Calculated properties

an N vacancy near the interface of HfO2 on GaN(0001), 6.2 Å into the GaN from interface 2, the N face, (000-1), of GaN against HfO2, total charge +2, reaction: H in the N vacancy → the vacancy + H on a nearby anion | HSE (remark: one path at one site in one model; an end point may not be fully relaxed; the path dips below its end; the products have a lower arrangement; not checked against measurements) | reaction energy: 1.41 eV
regular Si-O bond near the HfSiO₄/Si(001) interface, 0.1 Å into the Si from interface 1, the upper (001) face of Si against HfSiO4, total charge 0, reaction: Si-O + HF → Si-F + H-O | HSE (remark: one path at one site in one model; an end point may not be fully relaxed; not checked against measurements) | reaction energy: 1.56 eV
oxygen vacancy (V_O) close to the interface between amorphous HfO₂ and amorphous Al₂O₃, 0.9 Å into the amorphous Al2O3 from interface 1, total charge +2, reaction: H in the O vacancy + H on a nearby anion → the vacancy + H2 | HISS (remark: one path at one site in one model; the vacancy has moved by the end; the reactants have a lower arrangement; not checked against measurements) | reaction energy: -2.06 eV
oxygen vacancy (V_O) in the vicinity of the Al₂O₃/In₀.₅Ga₀.₅As(110) interface, 1.1 Å into the amorphous Al2O3 from interface 1, the upper (110) face of In0.5Ga0.5As against Al2O3, total charge +1, reaction: H in the O vacancy → the vacancy + H on a nearby anion | HSE (remark: one path at one site in one model; the reactants have a lower arrangement; not checked against measurements) | reaction energy: 0.90 eV
oxygen vacancy (V_O) close to the interface between amorphous Al₂O₃ and amorphous SiO₂, 6.1 Å into the amorphous SiO2 from interface 1, total charge +1, reaction: among the atoms of Si-H-Si, a step that breaks Si-H and forms O-H | HISS (remark: one path at one site in one model; may include a change elsewhere in the stack; not checked against measurements) | reaction energy: 2.43 eV
regular Si–O bond near the interface between amorphous SiO₂ and amorphous HfO₂ on top of it, 1.3 Å into the amorphous SiO2 from interface 1, total charge 0, reaction: among the atoms of Si-O + HCl, a step that breaks Cl-H and forms O-H and Si-Cl | RPBE (remark: one path at one site in one model; not checked against measurements) | reaction energy: 2.36 eV
V_O near the interface of HfO₂/SiO₂ on Si₀.₅Ge₀.₅(001) pseudomorphically strained to Si, 0.3 Å into the Si0.5Ge0.5 from interface 1, the upper (001) face of Si0.5Ge0.5 against SiO2, total charge 0, reaction: Si-Si + HF → Si-F + H-Si | r²SCAN (remark: one path at one site in one model; an end point may not be fully relaxed; the path dips below its start; not checked against measurements) | reaction energy: -0.81 eV
In dangling bond (back-bonded to two P and one O) near the HfO₂/In-terminated InP(001) interface, 0.9 Å into the InP from interface 2, the lower cation-terminated (001) face of InP against HfO2, total charge +1, reaction: In-H → bare In + H in a nearby bond | HSE (remark: one path at one site in one model; an end point may not be fully relaxed; the path dips below its start; the products have a lower arrangement; not checked against measurements) | reaction energy: -0.40 eV
oxygen vacancy (V_O) in the vicinity of the Al₂SiO₅/GaN(0001) interface, 1.1 Å into the amorphous Al2SiO5 from interface 2, the N face, (000-1), of GaN against Al2SiO5, total charge 0, reaction: among the atoms of the O vacancy + H2, a step that breaks Al-Si and H-H and forms Al-H, Al-H, Al-H, O-Si and Si-H | HISS (remark: one path at one site in one model; not checked against measurements) | reaction energy: -0.25 eV
O-vacancy defect near the interface between HfO₂ and Ge(001), 2.4 Å into the amorphous HfO2 from interface 1, the upper (001) face of Ge against HfO2, total charge +1, reaction: H in the O vacancy → the vacancy + H on a nearby anion | HSE (remark: one path at one site in one model; the vacancy has moved by the end; not checked against measurements) | reaction energy: -0.58 eV
a Ga dangling bond (backed by three N) near the interface of SiO2 on the polar faces of Al0.25Ga0.75N, 0.6 Å into the Al0.25Ga0.75N from interface 1, the metal face, (0001), of Al0.25Ga0.75N against SiO2, total charge 0, reaction: Ga-F + H2O → Ga-OH + HF | HISS (remark: one path at one site in one model; not checked against measurements) | reaction energy: 1.35 eV
Si dangling bond backed by three C near the nitrided SiO₂/4H-SiC interface on the polar faces, 0.7 Å into the 4H-SiC from interface 1, the Si face, (0001), of 4H-SiC against nitrided SiO2, total charge 0, reaction: Si• + H2S → Si-SH + H | r²SCAN (remark: one path at one site in one model; the bonds that change differ from those named; the end was held apart, and is no minimum; not checked against measurements) | reaction energy: 0.19 eV